Calculated properties

At the PBEsol level, LiCaCoH6 (F-43m) shows a formation energy of -0.49 eV per atom.
According to PBEsol, ordered Mg0.5Zn0.5O (I4_1/amd) has a formation energy of -2.07 eV per atom.
At the PBEsol level, Cd5S2Te3 (R3m) shows a formation energy of -0.44 eV per atom.
According to HSE06, TaMoCN (P-3m1) has a formation energy of -0.43 eV per atom.
At the r2SCAN level, Ru2RhAl3 (Cmmm) shows a formation energy of -0.90 eV per atom.
According to PBEsol, Cd2Sn2S3Se (R3m) has a formation energy of -0.50 eV per atom.
At the revTPSS level, tungsten trisulfide (WS3) (Imma) (remark: doubtful: it includes the strain energy of another functional's geometry) shows a formation energy of -0.16 eV per atom.
At the LDA level, NiWF6 (R-3) shows a formation energy of -2.48 eV per atom.